First-principles data

Within hybrid DFT (HSE06), S on O's site in rutile SnO2 (P42/mnm) (charge +1, spin 1/2, about C2v symmetry, nucleus: Sn with 6 O at 2.04 to 2.08 Å, 4.85 Å from the atom with the most spin, mean of 4 alike) (remark: this charge is never the stable one; the isotropic part lacks core polarization) is found to have a smallest-magnitude principal value of the ¹¹⁹Sn hyperfine tensor of 8.96 MHz, an intermediate-magnitude principal value of the ¹¹⁹Sn hyperfine tensor of 13.0 MHz and a largest-magnitude principal value of the ¹¹⁹Sn hyperfine tensor of 13.1 MHz.